Q: What does HSE06 hybrid DFT give for Bi4Mn6O19 (space group I23)?
A: The largest sphere-integrated Mn moment magnitude is 2.74 Bohr magnetons and the largest sphere-integrated O moment magnitude is 0.25 Bohr magnetons.

Task: estimate the r2SCAN meta-GGA result for pyrochlore Y2Rh2O7.
Answer: quadratic spin-wave dispersion coefficient 204 meV Å² and A_ex 1.3 pJ/m

Q: What does r²SCAN with HSE06 band edges give for Te on Mo's site in MoTeO6 (space group R-3) (in equilibrium with the phases into which the crystal would decompose) (remark: further charges may be stable; Its formation energy is below zero at every Fermi level, so either the crystal takes up this defect in bulk, or a competing phase that would limit it isn't listed)?
A: The ΔE_f(q = 0) with the Fermi energy at the VBM is -0.45 eV.

Q: What does r2SCAN meta-GGA give for Cs3K2OsO6 (space group C2/m)?
A: The Curie point T_c is 35 K, the mean-field estimate of the ordering temperature is 46 K, the Weiss temperature is 46 K, the width of the magnon spectrum is 37 meV, the quadratic spin-wave dispersion coefficient is 165 meV Å² and the A_ex is 0.28 pJ/m.

Q: What does r2SCAN meta-GGA give for SrSO4 (space group P21/c) (at 600 K)?
A: The phonon frequency below which 90% of the heat is carried is 244 cm-1.

Q: What does r²SCAN+rVV10 shifted to the HSE06 gap give for C13H10N4 (space group Cc)?
A: The α_direct at λ = 589 nm is 1.4 per μm and the ideal solar cell efficiency for a 0.5 μm thick absorber with direct absorption only is 15.1 %.

Q: What does r²SCAN + spin-orbit coupling give for MnNiIr2 (space group P4/mmm)?
A: The magnetic anisotropy energy density is -18.9 MJ/m³ and the magnetocrystalline energy is -6.1 meV per magnetic atom.

Q: What does r²SCAN + spin-orbit coupling give for Sc3CoNi2 (space group P4/mmm)?
A: The magnetic anisotropy energy density is -0.050 MJ/m³ and the magnetocrystalline energy is -0.029 meV per magnetic atom.

Q: What does r²SCAN + spin-orbit coupling give for VMn2Ga5 (space group I4/mmm)?
A: The magnetic anisotropy energy density is -0.15 MJ/m³ and the magnetocrystalline energy is -0.035 meV per magnetic atom.

Q: What does r2SCAN meta-GGA give for PtGeBi (space group P213)?
A: The electric field gradient V_zz at Pt is 4.66 ×10²¹ V/m² and the EFG asymmetry parameter η at the Pt site is 0.00.

Q: What does HSE06 hybrid DFT give for O(i) in AgZnPO4 (space group P21) (remark: further charges may be stable)?
A: The acceptor ionization energy (1-/0) is 1.77 eV and the (1-/0) thermodynamic transition level below the conduction band edge is 2.12 eV.

Task: estimate the r2SCAN meta-GGA result for Sr12Au6In (space group Im-3).
Answer: electric field gradient V_zz at Au 17.9 ×10²¹ V/m², EFG asymmetry parameter η at the Au site 0.28, magnitude of e²qQ/h at the Au site 237 MHz and highest nuclear quadrupole resonance frequency of gold 120 MHz